DFT results

We ran r²SCAN+rVV10 on the reaction HCl(g) → HCl(surface, split or whole) on initially bare Si0.5Ge0.5(100), with buckled dimers (p(2×2)), after adsorbing 4.9 HCl per nm² (in-plane supercell area: 1.23 nm2) (remark: this method missed its lab check on metals; a rebuilt layer, which a real surface needn't reach; one random arrangement of the alloy) and found that its mean reaction energy (from zero up to this coverage) is -2.04 eV and its mean reaction energy (from 3.3 per nm² up to this coverage) is -1.00 eV.
We ran PBE0-D3(BJ)/SMD//B3LYP-D4 on the oxidation of the Si-Si bond in the silicon cluster model SiH2(SiH3)-SiH3 by Br2 in aqueous solution (3 additional explicit water molecules, 1 M etchant, single-step oxidation) (remark: this method missed its lab check) and found that its Gibbs energy of the reactant complex relative to the separated reactants (25 °C) is 29.0 kJ/mol, its Gibbs energy of the transition state relative to the separated reactants (Si-Br forms, Si-O forms, Si-Si breaks and Br-Br breaks, 25 °C) is 61.6 kJ/mol and its Gibbs energy of the product complex relative to the separated reactants (25 °C) is -266.9 kJ/mol.
We ran RPBE-D3//r²SCAN+rVV10 on MoF6 on AlN(0001) with 75% of top Al sites capped by NH2 and 25% by NH3 (non-dissociative adsorption, θ = 1.00 nm⁻²) (remark: not checked against measurements; the gap nearly closes, so it's sensitive to the cell and method; the slab has an unscreened polarization field) and found that its adsorption energy (negative if bound) is -0.59 eV.
We ran ωB97M-V/C-PCM//B3LYP-D4 on Si–H bond cleavage in the silicon cluster model Si(SiH3)3-H by H2F3⁻ in aqueous solution (associative pathway, 3 additional explicit waters, etchant concentration 1 mol/L) (remark: this method missed its lab check) and found that its Gibbs energy barrier at 25 °C (largest rise from the reactants or any minimum reached first) is 96.8 kJ/mol and its log10 of the Eyring rate per bond in s⁻¹ (25 °C, 1 mol/L of etchant) is -4.2.